[rev-vdW-DF2] Ru(CO)₄ adsorbed on aluminum-terminated RuAl(100) after deposition of 14.9 at./nm² of aluminum, A = 1.07 nm² (remark: this method missed its lab check on clean surfaces; the layer is metastable): adsorption energy (negative if bound) = -3.19 eV
[LAK on r2SCAN geometries] amorphous In-Ga-Zn oxide (In:Ga:Zn = 1:3:6), O atom (bonded to 1 In, 1 Ga and 2 Zn; 3.15 Å from the defect) at interstitial H (charge -1; as H on metal; nearest metals Zn at 1.7 Å, Zn at 1.8 Å, Zn at 1.9 Å, Zn at 2.4 Å and Ga at 3.1 Å) (remark: such values missed their lab check; a learned potential made the glass; usually not the lowest form at this charge; includes a lasting rearrangement of the glass): quadrupole coupling C_Q of ¹⁷O = -2.35 MHz